Calculated properties

amorphous phase of Si4O5N2, reaction Si-N + HF → Si-F + H-N of one molecule with one Si-N bond, one site picked for a low product, d(Si–N) = 1.84 Å, CN(attacked Si) = 3 O + 1 N, CN(leaving N) = 3 Si, ∠Si–N–Si = 110° and 142° to this bond; r2SCAN+rVV10 (remark: not checked against measurements; a learned potential made the glass); energy of the molecule beside the bond before it reacts (relative to the free gas and the empty glass): -0.16 eV
an isolated pair of neutral Al and Ir atoms, lowest electronic state found, relative to the separate atoms; scalar-relativistic PBE0 (remark: not checked against measurements); interaction energy (0.6 Å apart): 795.6 eV; interaction energy (0.7 Å apart): 469.1 eV; interaction energy (0.8 Å apart): 288.1 eV